Task: estimate the r²SCAN+rVV10 with HSE06 band edges result for Re(10-11) on TiP₂S₆(100) (remark: this method failed a lab check: a barrier's change between two metals on one substrate).
Answer: electron injection barrier 0.60 eV and hole injection barrier 1.72 eV

Q: What does r²SCAN+rVV10 with HSE06 band edges give for MgAl₂O₄(110)/LaTaO₄(100)?
A: The VBO (MgAl₂O₄ relative to LaTaO₄) is -0.22 eV and the CBO (MgAl₂O₄ relative to LaTaO₄) is 2.06 eV.